DFT results

Calculations on hexagonal FeB$_{2}$ (P6/mmm) (on the lattice of AlB2) with PBEsol+SOC yield a density of states within about 0.2 eV of the Fermi level of 0.705 states/eV per atom, a largest spin moment on one atom of 2.537 μB and a largest orbital moment on one atom, in size of 0.031 μB. With DFT-PBEsol, we obtain for tetragonal CaPt$_{2}$Au$_{4}$ (I4/mmm) (-1.2% uniaxial strain along [110]) a density of states within about 0.2 eV of the Fermi level of 0.399 states/eV per atom, an energy relative to the unstrained cell of 1.432 meV/atom and a uniaxial stress, positive in tension of -2.233 GPa. Calculations on trigonal Hf$_{2}$Ta$_{2}$S$_{5}$Se$_{3}$ (P3m1) (at 6 GPa) with r2SCAN+D3(BJ) yield a lattice constant a of 3.466 Å, a lattice constant c of 22.50 Å, a density of 7.918 g/cm³, a mean distance to the nearest neighbour of 2.503 Å, a shortest distance from S to its first shell of neighbours of 2.463 Å and a longest distance from S to its first shell of neighbours of 2.477 Å. With PET-OMat-S (machine-learned potential), we obtain for CuAlTe2 (I-42d) (-0.8% uniaxial strain along [100]) an energy relative to the unstrained cell of 0.202 meV/atom and a uniaxial stress, positive in tension of -0.283 GPa. Calculations on Pd5Al (Cmmm) with r2SCAN+SOC (remark: doubtful: it includes the strain energy of another functional's geometry) yield an energy of formation of -0.44 eV/atom. Calculations on monoclinic PtPdGeSi (Pm) (-2% uniaxial strain along [001]) with rSCAN yield a density of states within about 0.2 eV of the Fermi level of 0.236 states/eV per atom. Calculations on trigonal NaCaYF$_{6}$ (P3) with DD-r2SCANH yield a calculated band gap of 12.83 eV. With DFT (r2SCAN), we obtain for trigonal KNiRhCl$_{6}$ (P$\bar{3}$1c) a largest spin moment on one atom of 1.603 μB.